r2SCAN with HSE06 band edges predicts that Zn on the C site in 4H-SiC (No. 186) (on the 2b site with 4 Si neighbours at a mean 1.88 Å) has a no-phonon line energy for hole trapping by the defect in charge state 0 of 1.72 eV, a Franck-Condon shift d_FC for capture of a hole by a center of charge 0 of 0.34 eV, an average phonon energy ⟨ħω⟩ for hole trapping at a defect of charge 0 of 79 meV, a lower bound on the Huang–Rhys factor S for hole capture in charge state 0 of 4.4, a classical hole capture barrier from the configuration coordinate diagram (initial charge 0) of 1.38 eV and a luminescence band width at 300 K for capture of a hole by the defect with charge 0 of 0.41 eV.